First-principles data

* Ga$_2$Hf (#63): r²SCAN frequency of the lowest Γ-point optical mode (negative values denote imaginary frequencies) 72.48 cm^-1
* LaCsTe$_2$ (#166): SCAN (remark: doubtful: it includes the strain energy of another functional's geometry) ΔH$_f$ -1.69 eV per atom
* LiNa$_5$Sb$_2$ (#123): r²SCAN+D4 (remark: doubtful: it includes the strain energy of another functional's geometry) Li$_3$Sb–Na$_3$Sb mixing energy (Fm-3m endmembers as reference) 54.20 meV/atom
* CuYOSe (#129), under an applied pressure of 7.5 GPa: SevenNet-l3i5 (machine-learned potential) atomic volume 15.5 Å³ per atom
* Ba2Rh2Ga (R-3m): SevenNet-0 (machine-learned potential) C11 57.34 GPa, C12 20.30 GPa, C13 -0.11 GPa, C33 -0.33 GPa, C44 0.00 GPa
* Ag2CdSiSe3Te (Cm): DD-PBE0 calculated minimum vertical band gap 1.125 eV
* SnVS$_2$Se$_2$ (#164), under biaxial strain of +2% in the (0001) plane: LDA total magnetic moment per atom 0.18 μ_B/atom
* CdCu$_2$GeSe$_3$Te (#8): GGA-PBEsol (remark: without LO-TO splitting) highest-frequency Γ mode without LO–TO splitting 251 cm^-1
* ZnBeGe$_2$As$_4$ (#121): PET-OMat-S (machine-learned potential) shear modulus (VRH average) 42.73 GPa, Hill Young's modulus E$_H$ 104.5 GPa, C11 106.3 GPa, C12 40.35 GPa, C13 43.96 GPa, C33 96.45 GPa
* SrLaZn2Ga2 (P-3m1): r²SCAN ΔH$_f$ -0.53 eV per atom
* Al$_3$GaInN$_5$ (#160): AK13 directional harmonic mean hole mass ⟨1/m$_h$*⟩⁻¹ 0.845 m_0
* HfZnN$_2$ (#122): PET-OMat-S (machine-learned potential) atomic volume 13.8 Å³ per atom